Calculated properties

Task: estimate the r²SCAN+D3(BJ) result for a two-dimensional crystal of In₂Ga₂S₃Se (Cm, no. 8) (2L) (remark: doubtful).
Answer: electron affinity 4.29 eV